First-principles data

Task: estimate the GGA-PBE result for Zn substituting for Al in AlBN2 [P-4m2] (1 in 8) (remark: doubtful: the moment doesn't fit the electron count, so bands are partly filled on this k-mesh).
Answer: net spin moment of the cell 0.753 μB and largest spin moment on one atom 0.089 μB

Task: estimate the LAK result for BaSrTe6Ti2 [P-6m2].
Answer: density of states within about 0.4 eV of the Fermi level 0.392 states/eV per atom

Q: What does PET-OMAD-S (machine-learned potential) give for the (110) surface of MgSnS2 [P4/mmm] (5.6 Å film)?
A: The surface energy is 0.22 J/m².

Task: estimate the GGA-PBEsol result for neutral antisite indium on the scandium sublattice (In_Sc) in In2N5Sc2Y [R-3m] (30 atoms per supercell).
Answer: mean outward shift of the defect site's first shell of neighbours 0.060 Å and largest shift of a host atom 0.085 Å